Computed values

r²SCAN+SOC gives lead incorporated on the hafnium sublattice in HfNb₅C₃N₃ [P3m1] (site fraction 1/4) (remark: doubtful: it includes the strain energy of another functional's geometry) a ΔE_sub of 8.3 eV.
PBEsol predicts that the (112̄0) surface plane of SrCoNi₂ [R3̄m] (8.0 Å slab) has a vacuum work function of 3.6 eV.
r2SCAN gives Ca₂Ru₄B₂Sn₃Si [I4mm] an enthalpy of formation of -0.4 eV per atom.
r2SCAN gives Pt substituting for In in In2Si2O7 [C2/m] (1 in 6) a total spin moment per cell of 1 μ_B and a largest local spin magnetic moment μ_spin of 0.603 μ_B.
TASK gives Te substituting for P (site 2 of 5) in a sheet of AsP5 (1 in 25) (remark: doubtful) a vacuum work function of 3.9 eV.
r²SCAN+rVV10 predicts that the neutral nickel vacancy in CaNiCuSi₂ [I4̄m2] (supercell size: 25 atoms) has a density of states within about 0.4 eV of the Fermi energy of 0.450 states/eV per atom.
PBEsol predicts that wurtz-stannite Ag₂CdSiS₄ has an enthalpy of formation of -0.5 eV per atom.
PBEsol predicts that the (100) surface plane of FeCoHfSi₂ [I4̄m2] (3.8 Å slab) has a density of states within about 0.2 eV of the Fermi energy of 0.828 states/eV per atom, a spin polarization near EF of -21.94 % and a largest local spin magnetic moment μ_spin of 1.418 μ_B.
revTPSS predicts that the (100) surface plane of Sr₂MgSb₂ [Cmc2₁] (9.5 Å slab) has a CBM depth below vacuum of 2.9 eV.
HSE06 predicts that Ru₃IrS₈ [R3̄] has a theoretical energy band gap of 0.0 eV.
HSE06 predicts that Mg₄AuCu₂Ga [C2/m] has a theoretical energy band gap of 0.0 eV.
r2SCAN predicts that the neutral iron vacancy in Cr₂FeGaN [P4/mmm] (supercell size: 30 atoms) has an average outward displacement of the defect's nearest neighbors of 0.020 Å.